GGA-PBEsol gives BaMgSe2 in R3m a hole mass (harmonic mean over directions) of 0.318 m_e, a shear modulus (Hill average) of 24.48 GPa, a Young's modulus (Hill average) of 62.90 GPa, an elastic constant C11 of 73.44 GPa and an elastic constant C12 of 36.84 GPa.

MACE-MPA-0 (machine-learned potential) gives ScAl2Si in I-4m2 a volume of 16.4 Å³/atom.

PET-OMAD-S (machine-learned potential) predicts that W3Ru5 in P-6m2 has a shear modulus (Hill average) of 119.1 GPa, a Young's modulus (Hill average) of 318.9 GPa, an elastic constant C11 of 480.8 GPa, an elastic constant C12 of 293.3 GPa, an elastic constant C13 of 208.2 GPa and an elastic constant C33 of 593.0 GPa.

r²SCAN gives V6RuMo in Amm2 an electron-phonon coupling constant λ of 0.659 and an electrons' mean free path at 300 K of 4.144 nm.

N12 predicts that NaBiS2 in I41/amd has a lowest optical phonon at the zone centre (negative if imaginary) of 52.95 cm⁻¹.

r2SCAN+D3(BJ) gives V4AuC2S in P-6m2 a density of states within about 0.2 eV of the Fermi level of 0.663 states/eV per atom.

r²SCAN predicts that Ba2GeSe4 in Ama2 has a lowest optical phonon at the zone centre (negative if imaginary) of 31.27 cm⁻¹, a mean electronic relative permittivity of 5.256 and a long-wavelength refractive index (mean over directions) of 2.293.

r2SCAN+D3(BJ)-ATM predicts that Cu2ZnCdV2O8 in C2/m (remark: doubtful) has a static dielectric constant of 15.6.

r²SCAN gives Ga2Al2TeS3Se2 in P1 a volume of 25.1 Å³/atom.

DSH predicts that CdZn2In2O6 in R3m (biaxially strained by -1.5% in the (11-20) plane) has a calculated smallest direct gap of 3.049 eV.

r²SCAN gives BeMg4SSe4 in R3m a mean electron effective mass of 0.23 m_e.

GGA-PBEsol predicts that ZnBiS2Cl in C2/m has a shear modulus (Hill average) of 27.07 GPa, a Young's modulus (Hill average) of 69.81 GPa, a Poisson's ratio (Hill average) of 0.290, a longitudinal speed of sound in a polycrystal of 3.924 km/s and a transverse speed of sound in a polycrystal of 2.135 km/s.